| formula | space group | case | theory | result |
|---|---|---|---|---|
| monoclinic Ag2CdSnS4 | Pm | +3% uniaxial strain along [100] | DFT (PBEsol) | minimum optical phonon frequency ω_min at the Γ point (imaginary modes negative) 28.10 cm-1 |
| Ni2AgAl3 | P4/mmm | - | DFT (PBEsol) | minimum optical phonon frequency ω_min at the Γ point (imaginary modes negative) 80.17 cm-1; ρ_ph(300 K) in the ab plane 6.688 μΩ·cm; phonon-limited resistivity along the c axis at room temperature 7.975 μΩ·cm; electron-phonon coupling parameter 0.297; electronic mean free path at room temperature 16.84 nm |